DFT results

Task: estimate the transition-state theory on PBEsol with r²SCAN+rVV10's prefactor result for a single Ag adatom on the Au(100) surface (remark: the same calculation in r2SCAN+rVV10 missed its lab check on barriers; the prefactor is assumed, and may be tenfold off).
Answer: exchange rate per path with a surface atom at 25 °C 14000 s⁻¹, exchange rate per path with a surface atom at 100 °C 650000 s⁻¹, exchange rate per path with a surface atom at 250 °C 5.1e+07 s⁻¹ and exchange rate per path with a surface atom at 400 °C 5.8e+08 s⁻¹

Task: estimate the transition-state theory on r²SCAN+rVV10 result for a single Au adatom on the Ag(100) surface (remark: this method missed its lab check on barriers; the prefactor is assumed, and may be tenfold off).
Answer: exchange rate per path with a surface atom at 25 °C 170 s⁻¹, exchange rate per path with a surface atom at 100 °C 18000 s⁻¹, exchange rate per path with a surface atom at 250 °C 3.7e+06 s⁻¹ and exchange rate per path with a surface atom at 400 °C 7.1e+07 s⁻¹

Task: estimate the transition-state theory on PBEsol result for a single Hf adatom on the Pd(100) surface (remark: the same calculation in r2SCAN+rVV10 missed its lab check on barriers; the prefactor is assumed, and may be tenfold off).
Answer: exchange rate per path with a surface atom at 25 °C 210 s⁻¹, exchange rate per path with a surface atom at 100 °C 22000 s⁻¹, exchange rate per path with a surface atom at 250 °C 4.4e+06 s⁻¹ and exchange rate per path with a surface atom at 400 °C 8.3e+07 s⁻¹

Task: estimate the transition-state theory on r²SCAN+rVV10 result for a single Zn adatom on Mg(0001) (remark: this method missed its lab check on barriers; the prefactor is assumed, and may be tenfold off).
Answer: exchange rate per path with a surface atom at 25 °C 530 s⁻¹, exchange rate per path with a surface atom at 100 °C 43000 s⁻¹, exchange rate per path with a surface atom at 250 °C 6.3e+06 s⁻¹ and exchange rate per path with a surface atom at 400 °C 1e+08 s⁻¹